First-principles data

r²SCAN predicts that NaTa2N3 in P-3m1 has a net magnetization of 0.0 μB/atom.

r²SCAN gives Y3Se2 in R-3m, rhombohedral a net magnetization of 0.2 μB/atom.

PBEsol predicts that Sr2La2O5 in Cmce, orthorhombic has a net magnetization of 0.0 μB/atom.

r²SCAN predicts that Ni5O4(AsO4)2 in C2/m has a net magnetization of 0.0 μB/atom.

r2SCAN+U gives CuCrF6 in R-3 a net magnetization of 0.1 μB/atom.

optB86b-vdW gives Sb2Te2S in R-3m, rhombohedral a net magnetization of 0.0 μB/atom.

r²SCAN predicts that WMnP2 in P21/m has a net magnetization of 0.0 μB/atom.

r2SCAN+rVV10 gives RbLaI4 in C2/c a net magnetization of 0.0 μB/atom.

r2SCAN+U gives In11VMo12O48 in Cmmm, orthorhombic (remark: the magnetic order is undecided) a net magnetization of 0.2 μB/atom.

r2SCAN+rVV10 gives PdSe2O5 in C2/c, monoclinic a net magnetization of 0.0 μB/atom.

r²SCAN predicts that chromium diphosphide (CrP2) in C2/m, monoclinic has a net magnetization of 0.0 μB/atom.

r²SCAN gives Bi2Ga4O9 in P21212 a net magnetization of 0.0 μB/atom.

PBEsol predicts that RbCeTe2 in R-3m, rhombohedral (remark: the magnetic order is undecided) has a net magnetization of 0.2 μB/atom.

r²SCAN gives La10Bi8O27 in P1 a net magnetization of 0.0 μB/atom.

r²SCAN gives PtSc7Mo12O48 in P1, triclinic (remark: the magnetic order is undecided) a net magnetization of 0.0 μB/atom.

r²SCAN predicts that cesium dinitramide (CsN3O4) in Pca2_1, orthorhombic has a net magnetization of 0.0 μB/atom.

r2SCAN+rVV10 gives TlDyS2 in R-3m, rhombohedral (remark: 4f moments left out) a net magnetization of 0.0 μB/atom.

r²SCAN predicts that HoNiSb2 in P4/nmm (remark: 4f moments left out) has a net magnetization of 0.0 μB/atom.

r2SCAN0 predicts that Zn8Ti7TaF48 in R-3 (remark: the magnetic order is undecided) has a net magnetization of 0.0 μB/atom.

r2SCAN+rVV10 gives Ti4CN2 in Cmcm, orthorhombic a net magnetization of 0.0 μB/atom.

r2SCAN+rVV10 gives In5P3Te3 in Cm, monoclinic a net magnetization of 0.0 μB/atom.

r2SCAN+rVV10 predicts that Ag3PbSe4 in I-42m, tetragonal has a net magnetization of 0.0 μB/atom.

B3LYP predicts that ordered Sn0.9375Ge0.0625O2 in Fmmm, orthorhombic has a net magnetization of 0.0 μB/atom.

r2SCANh predicts that cubic hafnium(IV) nitride has a net magnetization of 0.0 μB/atom.